{"formula": "monoclinic HfO2", "sg": "#14", "case": "Nb_Hf-N_i complex, 0 charge state, on the oxygen site with 3 hafnium neighbors between 2.04 and 2.14 Å", "xc": "r2SCAN", "remark": "such values missed their lab check, which had only other elements", "ΔEB(Hf 4f) w.r.t. perfect bulk (initial-state approx., 1 atom, 2.5 Å from defect center) [eV]": -0.01, "ΔEB(Hf 4f) w.r.t. perfect bulk (initial-state approx., 1 atom, 3.0 Å from defect center) [eV]": -0.07, "ΔEB(Hf 4f) w.r.t. perfect bulk (initial-state approx., 1 atom, 3.6 Å from defect center) [eV]": 0.14}